EAM (force field) run on NiAgAl2 (R3m) (remark: doubtful: it relaxed to a cell whose proportions differ from the given one's by over 8%) finished: lowest zone-center optical phonon frequency (negative if imaginary) = 73.45 1/cm
DFT-LDA run on Heusler TiCo2Mn (Fm-3m) finished: density of states within about 0.2 eV of the Fermi energy = 0.579 states/eV per atom, avg. Fermi velocity vF = 2.634 10⁵ m/s, spin polarization P close to the Fermi level = 7.66 %, largest local magnetic moment (spin contribution) = 2.767 Bohr magnetons
MACE-MPA-0 (machine-learned potential) run on WMoTe4, atomically thin sheet finished: mean 2D Young's modulus = 70.27 N/m
r2SCAN meta-GGA run on Ag2HN (R3m, no. 160) finished: formation energy per atom = 0.6 eV atom⁻¹